Computed values

When the random-alloy phase of CuIn<sub>x</sub>B<sub>1−x</sub>Se<sub>2</sub> (x = 0.125) in I-42d, No. 122 is calculated with DFT-HSE06, the calculated gap bowing is 0.40 eV.
We ran r2SCAN with HSE06 band edges on C on O's site in Ba3P6O6N8 in P-3 and found that its transition level above valence band (+3/+2) is 0.45 eV.
When Ce3Au3Bi4 in I-43d (at 600 K) is calculated with r2SCAN+rVV10, the four phonon percent of heat carrying phonons scattering is 10 and the tunnelling percent of conductivity is 18.
When C on O's site in ZnO in P63mc (site 2b at 1/3 2/3 0.96, in the growth that favours it most) is calculated with r2SCAN with HSE06 band edges, the formation energy with Fermi level at valence band top (charge +4) is -0.41 eV and the formation energy with Fermi level at valence band top (charge +3) is 0.38 eV.
We ran r2SCAN with HSE06 band edges on S replacing N in Ba<sub>3</sub>ZnON<sub>2</sub> in P4/mmm, No. 123 (in the growth regime where the defect forms most readily) (remark: further charges may be stable) and found that its formation energy with Fermi level in mid gap is 1.26 eV.
When rhombohedral B<sub>4</sub>C is calculated with DFT-r2SCAN, the electron polaron mass is 1.5 m_e and the hole polaron mass is 0.83 m_e.
We ran r2SCAN+rVV10 on the 197Au Mössbauer spectrum of Y6AuTe2 in P-62m, hexagonal and found that its quadrupole splitting (Au) is 3.05 mm/s, its field gradient Vzz (Au) is 28.7 ×10²¹ V/m² and its field gradient's asymmetry (Au) is 0.00.
We ran DFT-r2SCAN on Au-197 Moessbauer spectrometry of NiAu in P4/nmm, No. 129 and found that its quadrupole splitting (Au) is 0.25 mm/s, its field gradient Vzz (Au) is 2.33 ×10²¹ V/m² and its field gradient's asymmetry (Au) is 0.00.
When p-type conduction in Bi<sub>10</sub>Mo<sub>3</sub>O<sub>24</sub> in C2, No. 5 is calculated with r2SCAN + SOC (remark: The holes are so heavy that they may hop rather than move in bands, which the calculation assumes), the highest power factor over relaxation time (300 K) is 5.1 ×10¹⁰ W/(m K² s), the highest power factor over relaxation time (600 K) is 6.6 ×10¹⁰ W/(m K² s) and the highest power factor over relaxation time (900 K) is 7.8 ×10¹⁰ W/(m K² s).
When holes in Bi3AsTe6 in R3m is calculated with HSE06 + SOC, the Seebeck coefficient at 900 K (doping 1e+18 per cm³) is -9 μV/K, the Seebeck coefficient at 900 K (doping 1e+19 per cm³) is 17 μV/K, the Seebeck coefficient at 900 K (doping 1e+20 per cm³) is 147 μV/K and the Seebeck coefficient at 900 K (doping 1e+21 per cm³) is 92 μV/K.
We ran HSE06 + SOC on p-type conduction in cubic double perovskite Ba<sub>2</sub>YBiO<sub>6</sub> and found that its Seebeck coefficient at 900 K (doping 1e+18 per cm³) is 872 μV/K, its Seebeck coefficient at 900 K (doping 1e+19 per cm³) is 673 μV/K, its Seebeck coefficient at 900 K (doping 1e+20 per cm³) is 475 μV/K and its Seebeck coefficient at 900 K (doping 1e+21 per cm³) is 278 μV/K.
We ran r2SCAN+rVV10 shifted to the HSE06 gap on Tl<sub>2</sub>ScPuSe<sub>4</sub> in P2/m, No. 10 and found that its direct absorption at 589 nm is 7.7 per μm and its efficiency of an ideal solar cell 0.5 μm thick by direct absorption is 17.4 %.
We ran r2SCAN + SOC on Mn<sub>2</sub>Pd<sub>9</sub>Ag in P4/mmm, No. 123 and found that its magnetic anisotropy constant is -0.48 MJ/m³ and its magnetic anisotropy energy is -0.27 meV per magnetic atom.
When a missing Au atom in SrAu<sub>2</sub>O<sub>4</sub> in I4<sub>1</sub>/a, No. 88 is calculated with DFT-HSE06 (remark: further charges may be stable), the transition level above valence band (0/-1) is 1.55 eV, the transition level below conduction band (0/-1) is 1.70 eV, the transition level above valence band (-1/-3) is 2.44 eV and the transition level below conduction band (-1/-3) is 0.81 eV.
We ran r2SCAN+rVV10 on the 193Ir Mössbauer spectrum of Ac2IrBr in R-3m and found that its quadrupole splitting (Ir) is -1.83 mm/s, its field gradient Vzz (Ir) is -11.9 ×10²¹ V/m² and its field gradient's asymmetry (Ir) is 0.00.
When BaHg<sub>2</sub>Tl<sub>2</sub> in P4<sub>2</sub>/mnm, No. 136 is calculated with DFT-r2SCAN, the field gradient's asymmetry (Tl) is 0.04.
We ran DFT-r2SCAN on BaMg<sub>4</sub>Ag<sub>2</sub>Zn in R-3m, No. 166 and found that its field gradient Vzz (Ba) is -4.12 ×10²¹ V/m², its field gradient's asymmetry (Ba) is 0.00, its quadrupole coupling size (Ba) is 23.5 MHz, its highest NQR line (Ba) is 11.7 MHz, its field gradient Vzz (Ag) is -2.07 ×10²¹ V/m² and its field gradient's asymmetry (Ag) is 0.00.
When Co<sub>4</sub>Al in I4/m, No. 87 is calculated with r2SCAN + SOC, the orbital moments (spins along c, Al) is -0.003 μB and the orbital moments (spins along a, Al) is -0.002 μB.
When Y<sub>3</sub>Ti<sub>4</sub>O<sub>12</sub> in Pnma, No. 62 is calculated with r2SCAN+U shifted to the HSE06 gap, the refractive index at 589 nm is 2.18.
We ran DFT-r2SCAN on amorphous Al0.6Nb0.4O1.9 on GaAs (remark: a learned potential made the glass; this method failed its lab check) and found that its insulator density is 3.545 g/cm³ and its insulator's optical permittivity is 3.342.
We ran DFT-r2SCAN on Bi<sub>5</sub>Ge<sub>2</sub>O<sub>12</sub> in C2/m, No. 12 and found that its volume is 13.9 Å³/atom.
We ran r2SCAN + SOC on MnAl6 in Cmcm and found that its orbital moments (spins along a, Mn) is 0.018 μB and its orbital moments (spins along b, Mn) is 0.018 μB.
We ran DFT-r2SCAN on Sr<sub>6</sub>Fe(CN<sub>2</sub>)<sub>2</sub>N<sub>3</sub> in P2<sub>1</sub>2<sub>1</sub>2, No. 18 and found that its Neel temperature is 3.1 K, its mean field temperature is 35 K, its Curie Weiss temperature is 35 K and its magnon bandwidth is 11 meV.
When GaSb/InP0.6875Sb0.3125 on GaSb(001) is calculated with HSE06 + SOC, the electron barrier from the first layer into the second is -0.437 eV and the calculated second layer's gap is 0.573 eV.